r²SCAN predicts that the Mg–O complex (Mg_Ga–O_As) in ZB gallium(III) arsenide (q = -2) (remark: such values missed their lab check; one k-point can split like atoms by about 0.3 eV) has an initial-state As 3d BE shift vs. pristine bulk (one atom, 3.0 Å from defect center) of -0.89 eV, an average change in arsenic 3d binding energy from its perfect-crystal value for 2 atoms 3.5 Å from the defect center (initial-state approximation) of -0.91 eV, an average change in arsenic 3d binding energy from its perfect-crystal value for 2 atoms 3.8 Å from the defect center (initial-state approximation) of -0.44 eV, an average change in arsenic 3d binding energy from its perfect-crystal value for 2 atoms 3.9 Å from the defect center (initial-state approximation) of -0.32 eV, an initial-state As 3d core-level binding energy shift relative to the pristine crystal, averaged over 2 atoms at 4.5 Å from the defect center (lower value of 2 inequivalent site types at that distance) of -0.72 eV and an initial-state ΔE_B(As 3d) w.r.t. perfect crystal (avg. of 2 atoms at r = 4.5 Å from defect center, higher-valued of 2 site types at this r) of -0.31 eV.